Computed values

With r²SCAN+rVV10, we obtain for zinc-blende CdSe(211) in F$\bar{4}$3m, cubic a surface energy per unit area of 0.61 J m-2.
Calculations on the (311) surface of PdAuIn2 in Fm-3m with DFT (r2SCAN) yield a surface energy per unit area of 0.68 J m-2.
With DFT (r2SCAN), we obtain for the (10-1) surface of PbGe7O16 in P2 (remark: may be polar) a surface energy per unit area of 0.81 J m-2.
With DFT (r2SCAN), we obtain for SrSiP$_2$(101) in I$\bar{4}$2d, tetragonal a surface energy per unit area of 0.86 J m-2.
With r²SCAN+rVV10, we obtain for a (116)-oriented surface of cadmium beryllium telluride (CdBe$_4$Te$_5$) in I$\bar{4}$m2, tetragonal (remark: perhaps lowered by a distortion) a surface energy per unit area of 0.58 J m-2.
With DFT (r2SCAN), we obtain for the (11-1) surface of HfAs2O7 in C2 (remark: may be polar) a surface energy per unit area of 1.29 J m-2.
With DFT (PBEsol), we obtain for a (11$\bar{2}$4)-oriented surface of thorium ruthenium indium hydride (ThRuInH$_2$) in P6$_3$/mmc, hexagonal a surface energy per unit area of 1.13 J m-2.
Calculations on a (101)-oriented surface of yttrium zirconium nitride (YZr$_{11}$N$_{16}$) in Pm, monoclinic with DFT (r2SCAN) yield a surface energy per unit area of 1.64 J m-2.
Calculations on BiSc$_3$(BO$_3$)$_4$(10$\bar{1}$1) in R32, rhombohedral with DFT (r2SCAN) yield a surface energy per unit area of 0.85 J m-2.
With r²SCAN+rVV10, we obtain for Zn$_2$PI(100) in Pna2$_1$, orthorhombic a surface energy per unit area of 0.51 J m-2.
With DFT (r2SCAN), we obtain for AgHfSbSe$_4$(111) in P4$_1$22, tetragonal a surface energy per unit area of 0.38 J m-2.
With DFT (r2SCAN), we obtain for Nd$_2$Ti$_2$O$_7$ pyrochlore(111) (remark: may be polar) a surface energy per unit area of 1.29 J m-2.
With DFT (r2SCAN), we obtain for B$_2$CS(112) in I$\bar{4}$2d, tetragonal (remark: may be polar) a surface energy per unit area of 1.93 J m-2.
Calculations on Mg$_{16}$Sb$_8$N$_{23}$F(111) in P1, triclinic with DFT (r2SCAN) yield a surface energy per unit area of 1.35 J m-2.
Calculations on the (131) surface of MoTc2B in Cmcm with DFT (r2SCAN) yield a surface energy per unit area of 3.33 J m-2.
Calculations on double perovskite Cs$_2$NaInCl$_6$(111) with r²SCAN+rVV10 yield a surface energy per unit area of 0.32 J m-2.
With DFT (r2SCAN), we obtain for a (001)-oriented surface of potassium zinc indium selenide (K$_7$Zn$_4$InSe$_8$) in Pm, monoclinic (another cut) a surface energy per unit area of 0.20 J m-2.
With DFT (r2SCAN), we obtain for a (102)-oriented surface of silver magnesium aluminum sulfide (AgMg$_2$AlS$_4$) in I$\bar{4}$, tetragonal a surface energy per unit area of 0.63 J m-2.
With r²SCAN+rVV10, we obtain for the (111) surface of Sr3LaO4 in P4/mmm a surface energy per unit area of 0.86 J m-2.
With DFT (r2SCAN), we obtain for a (021)-oriented surface of NiGaSn intermetallic in Cmce, orthorhombic (no spin) a surface energy per unit area of 0.71 J m-2.
With DFT (r2SCAN), we obtain for a (001)-oriented surface of V$_4$RuAu$_2$ intermetallic in I4/mmm, tetragonal a surface energy per unit area of 1.13 J m-2.
With r²SCAN+rVV10, we obtain for a (130)-oriented surface of cesium thallium lead bromide (Cs$_8$TlPb$_8$Br$_{23}$) in Cm, monoclinic (remark: perhaps lowered by a distortion) a surface energy per unit area of 0.26 J m-2.
With DFT (r2SCAN), we obtain for a (101)-oriented surface of calcium gallium oxide (Ca$_2$Ga$_2$O$_5$) in Ima2, orthorhombic (remark: may be polar) a surface energy per unit area of 1.54 J m-2.
When TaC (phase not stated) is measured, the mean surface energy is 1.29 J/m² (1373 K). Calculations on a (114)-oriented surface of tantalum carbide (TaC) in I4/mmm, tetragonal with DFT (r2SCAN) (remark: perhaps lowered by a distortion) yield a surface energy per unit area of 1.14 J m-2.
With DFT (r2SCAN), we obtain for a (10$\bar{1}$0)-oriented surface of ThNi$_2$Ir$_3$ intermetallic in P6/mmm, hexagonal (no spin) a surface energy per unit area of 2.47 J m-2.
Calculations on the (001) surface of In31Bi29O in P1 with r²SCAN+rVV10 yield a surface energy per unit area of 0.32 J m-2.
With DFT (PBEsol), we obtain for a (10$\bar{1}$1)-oriented surface of lithium tungsten oxide (Li$_6$WO$_6$) in R$\bar{3}$, rhombohedral a surface energy per unit area of 0.53 J m-2.
Calculations on Gd$_2$MgGeO$_6$(112) in P2$_1$/c, monoclinic with DFT (r2SCAN) yield a surface energy per unit area of 1.40 J m-2.
With DFT (r2SCAN), we obtain for a (21$\bar{3}$0)-oriented surface of Sc$_2$CoAl$_3$ intermetallic in P6$_3$/mmc, hexagonal a surface energy per unit area of 1.65 J m-2.
With DFT (r2SCAN), we obtain for a (110)-oriented surface of CoAl$_3$ intermetallic in Pnma, orthorhombic (no spin) a surface energy per unit area of 1.62 J m-2.
Calculations on the (01-1) surface of In2Ga3AlAs6 in P1 with r²SCAN+rVV10 yield a surface energy per unit area of 0.94 J m-2.
Calculations on a (21$\bar{2}$)-oriented surface of magnesium iron rhodium boride (Mg$_6$FeRh$_3$B$_{20}$) in Pm, monoclinic with DFT (r2SCAN) yield a surface energy per unit area of 1.73 J m-2.